First-principles data

Compound & Space group & Case & Method & Remark & Result \\
\hline
TaSi$_{2}$ (tantalum disilicide) & P6$_{2}$22 & Fe impurity, Δμ$_{i}$ ≤ 0 and vacancy E$_{f}$ ≥ 0 as the only bounds on the rich limits, no limits from other compounds & optB86b-vdW on r²SCAN geometries & the same calculation in r2SCAN missed its lab check; this route is in doubt & equilibrium activation energy Q for diffusion via Ta vacancies in the Ta-rich limit, measured from its lowest-energy site 9.29 eV; equilibrium activation energy Q for diffusion via Ta vacancies in the Si-rich limit, measured from its lowest-energy site 6.73 eV \\
TaN (tantalum nitride) & P$\bar{6}$2m & Ge impurity, Δμ$_{i}$ ≤ 0 and vacancy E$_{f}$ ≥ 0 as the only bounds on the rich limits, no limits from other compounds & r2SCAN & this method missed its lab check; may not be converged with the cell's size; this route is in doubt & equilibrium activation energy Q for diffusion via Ta vacancies in the Ta-rich limit, measured from its lowest-energy site 7.07 eV; equilibrium activation energy Q for diffusion via Ta vacancies in the N-rich limit, measured from its lowest-energy site 4.37 eV \\